Simulation summary

According to DFT (PBEsol), CuAgB$_{2}$F$_{10}$ (space group P4, #75) has a formation energy of -2.14 eV per atom.